First-principles data

* monoclinic (P21/c) Hf0.5Zr0.5O2 with Al on 6.25% of the cation sites, Si on 3.12% of the cation sites and compensating vacancies on 1.56% of the O sites, stress-free, one quasi-random Zr15Hf14Al2SiO63 cell: HSE06 on r²SCAN+rVV10 geometries (remark: not checked against measurements; the polar phase is strongly distorted) total energy relative to the ferroelectric orthorhombic phase (Pca21) -56.5 meV per formula unit
* Cd-substituted m-phase ZrO2 (P21/c) with a Cd cation fraction of 9.38% and a compensating O-vacancy fraction of 4.69%, cell and ions relaxed to zero stress, single Zr29Cd3O61 SQS cell: r2SCAN meta-GGA (remark: not checked against measurements; the polar phase is strongly distorted) total energy relative to the ferroelectric orthorhombic phase (Pca21) -41.3 meV per formula unit